DFT results

formula; symmetry; system; functional; result
tetragonal CsF4Fe; #129; -; r²SCAN+U; "density ρ 4.40 g cm⁻³; energy above the convex hull of competing phases -16 meV per atom"
YCo3Ga2; P6/mmm; -; DFT-r2SCAN; "density ρ 7.57 g cm⁻³; energy above the convex hull of competing phases 76 meV per atom; cohesive energy 4.31 eV/atom; density of states at the Fermi level 0.56 per eV per atom"
tetragonal CdCuPt2; #123; no spin; DFT-r2SCAN; "density ρ 15.50 g cm⁻³; cohesive energy 4.36 eV/atom; density of states at the Fermi level 0.362 per eV per atom"
orthorhombic C4Lu3Os; #71; -; DFT-r2SCAN; "density ρ 12.33 g cm⁻³; energy above the convex hull of competing phases 68 meV per atom; cohesive energy 6.88 eV/atom; density of states at the Fermi level 0.27 per eV per atom"
hexagonal B2Ir3Lu; #191; -; DFT-r2SCAN; "density ρ 16.25 g cm⁻³; energy above the convex hull of competing phases -44 meV per atom; cohesive energy 7.08 eV/atom; density of states at the Fermi level 0.30 per eV per atom"
cubic F6KMn2; #227; -; DFT-PBE; "density ρ 2.93 g cm⁻³; energy above the convex hull of competing phases 24 meV per atom; cohesive energy 4.26 eV/atom; density of states at the Fermi level 0.21 per eV per atom"
La2MnAlO6; I4/mmm; -; DFT-r2SCAN; "density ρ 6.63 g cm⁻³; energy above the convex hull of competing phases 60 meV per atom; cohesive energy 6.43 eV/atom"
orthorhombic Au3GaMn5; #38; -; DFT-r2SCAN; "density ρ 10.95 g cm⁻³; energy above the convex hull of competing phases 24 meV per atom; cohesive energy 3.55 eV/atom; density of states at the Fermi level 0.25 per eV per atom"
Er2Rh5Zn3; R-3m; -; DFT-r2SCAN; "density ρ 11.23 g cm⁻³; energy above the convex hull of competing phases 9 meV per atom; density of states at the Fermi level 0.43 per eV per atom"
rhombohedral F10Gd3Na; #146; -; DFT-PBE; "density ρ 6.14 g cm⁻³; energy above the convex hull of competing phases 116 meV per atom; cohesive energy 5.45 eV/atom"
tetragonal AlGaHf; #141; -; DFT-r2SCAN; "density ρ 8.88 g cm⁻³; energy above the convex hull of competing phases 35 meV per atom; cohesive energy 4.74 eV/atom; density of states at the Fermi level 0.21 per eV per atom"
orthorhombic ordered Cs0.75Li0.25Pb; #63; -; DFT-r2SCAN; "density ρ 5.39 g cm⁻³; energy above the convex hull of competing phases 43 meV per atom; cohesive energy 2.23 eV/atom"
tetragonal O4OsRbSr; #129; -; DFT-r2SCAN; "density ρ 6.88 g cm⁻³; cohesive energy 5.08 eV/atom"
orthorhombic Br4CoCs2; #62; -; DFT-r2SCAN; "density ρ 3.98 g cm⁻³; energy above the convex hull of competing phases -20 meV per atom; cohesive energy 3.14 eV/atom"
trigonal KLaS2; #156; -; DFT-PBE; "density ρ 3.39 g cm⁻³; energy above the convex hull of competing phases 18 meV per atom; cohesive energy 4.72 eV/atom"
EuNi2Si2; I4/mmm; -; DFT-PBE; "density ρ 6.86 g cm⁻³; cohesive energy 4.82 eV/atom; density of states at the Fermi level 1.04 per eV per atom"
orthorhombic F12Mg3Ni2; #65; -; r²SCAN+U; "density ρ 3.70 g cm⁻³; energy above the convex hull of competing phases 29 meV per atom"
triclinic Cl3I3O7S2; #1; -; r²SCAN+D4; density ρ 3.22 g cm⁻³
orthorhombic N2O6Si3; #42; -; DFT-r2SCAN; "density ρ 1.97 g cm⁻³; energy above the convex hull of competing phases 12 meV per atom; cohesive energy 6.16 eV/atom"
orthorhombic CrN2W; #38; -; DFT-r2SCAN; "density ρ 10.77 g cm⁻³; energy above the convex hull of competing phases 46 meV per atom; cohesive energy 5.88 eV/atom; density of states at the Fermi level 0.02 per eV per atom"
monoclinic CrMo2S4; #12; -; r²SCAN+rVV10; "density ρ 5.47 g cm⁻³; energy above the convex hull of competing phases 11 meV per atom; cohesive energy 4.91 eV/atom; density of states at the Fermi level 0.30 per eV per atom"
RbMn2SbS; I4mm; -; r²SCAN+rVV10; "density ρ 4.53 g cm⁻³; energy above the convex hull of competing phases -3 meV per atom; cohesive energy 3.53 eV/atom"
monoclinic CoFeNaO3; #9; -; DFT-r2SCAN; "density ρ 4.04 g cm⁻³; energy above the convex hull of competing phases 50 meV per atom; cohesive energy 4.71 eV/atom"
monoclinic ordered In0.5Al1.5O3; #11; -; DFT-r2SCAN; "density ρ 4.60 g cm⁻³; energy above the convex hull of competing phases 55 meV per atom; cohesive energy 5.91 eV/atom"